Computed values

| formula | space group | theory | cell volume per atom [Å3/atom] |
|---|---|---|---|
| ScCuIn | Pmma, orthorhombic | DFT (r2SCAN) | 18.6 |
| TiPN3 | C2/c | DFT (r2SCAN) | 9.8 |
| Sc₂AuZn | P4/mmm, tetragonal | DFT (r2SCAN) | 18.9 |
| ZrAgGa₂ | P4/mmm, tetragonal | DFT (r2SCAN) | 17.5 |
| Ba₈Rh₃Pt | R-3m, rhombohedral | r²SCAN+rVV10 | 41.4 |
| LiNiF₄ | C2/m, monoclinic | r²SCAN+U | 10.1 |
| Y₄CoAg | C2/c, monoclinic | DFT (r2SCAN) | 26.1 |
| Cs₂EuF₅ | C2/m, monoclinic | DFT (r2SCAN) | 21.8 |